Crystal  Symmetry  Case  Functional  Remark  Result
GaN (gallium nitride)  No. 186  Mg solute atom at an Ga lattice site near the I1 SF on (0001), q = -1  r2SCAN  not checked against measurements  dopant segregation energy at the site closest to the fault plane, taken from the side of the polar fault with the lower dopant energy, negative values meaning segregation is favored 0.085 eV; dopant segregation energy at the most favorable site near the fault, taken from the side of the polar fault with the lower dopant energy, negative values meaning segregation is favored 0.001 eV
one Cu atom filling a monovacancy 2.5 Å beneath the Mo(111) surface  -  -  r2SCAN+rVV10 on rescaled rev-vdW-DF2 geometries  the same calculation in rev-vdW-DF2 missed its lab check on pure metals; reference state: run without spin, though it may be magnetic  impurity segregation energy, E(this site) − E(same site type 5.2 Å deep) -0.03 eV
S substituting for one Co atom at a depth of 3.0 Å in Co/Si-terminated CoSi(100)  -  relaxed S position: off-site  r2SCAN+rVV10 on rescaled rev-vdW-DF2 geometries  the same calculation in rev-vdW-DF2 missed its lab check on pure metals; the slab may have a lower magnetic state  impurity segregation energy, E(this site) − E(same site type 4.3 Å deep) -1.00 eV
NiAl (nickel monoaluminide)  No. 221  substitutional W on the Al sublattice at an anti-phase boundary on (112), fault vector 1/2[11-1]  RPBE on r2SCAN geometries  not checked against measurements  E_seg at the site nearest the fault plane, negative for binding -0.495 eV